- cubic Y2O3 (Ia-3), Al on Y's site next to Zr on Y's site, charge +1, C1 symmetry: HSE06 at r2SCAN's lattice (remark: the structure may be metastable in r2SCAN) mean distance from Al to 3 O neighbours (for the defect's Al) 1.831 Å